DFT results

[HSE06] an O vacancy in amorphous In-Ti oxide (In:Ti = 5:1), mean over sites (remark: a learned potential made the glass; probably too shallow; leaves out levels buried in the valence band, so may be too shallow; some of its traps are shallow in r2SCAN, and may ionise in a larger cell): filled KS defect level vs. CBM, q = 0 = -1.13 eV
[r2SCAN] H interstitial in amorphous In-Sn-O (In:Sn = 1:1), avg. over sites (remark: a learned potential made the glass; not checked against measurements; leaves out levels buried in the valence band, so may be too shallow; some of its traps are shallow in r2SCAN, and may ionise in a larger cell): occupied single-particle defect level vs. conduction band minimum, q = -1, hydroxyl adjacent to two trapped electrons = -0.10 eV
[HSE06] substitutional H on an O site in amorphous indium silicon oxide (In/Si = 14/1), 3 sites averaged, 3 In around the site (remark: a learned potential made the glass; not checked against measurements; leaves out levels buried in the valence band; some of its traps are shallow in r2SCAN, and may ionise in a larger cell): filled KS defect level vs. CBM, q = -1 = -0.57 eV
[HSE06] oxygen vacancy in amorphous mixed Sn–Zn oxide, metal ratio Sn:Zn = 1:2, O environment 1Sn + 2Zn, 4-site mean (remark: a learned potential made the glass; probably too shallow; leaves out levels buried in the valence band; some of its traps are shallow in r2SCAN, and may ionise in a larger cell): filled KS defect level vs. CBM, q = 0 = -1.35 eV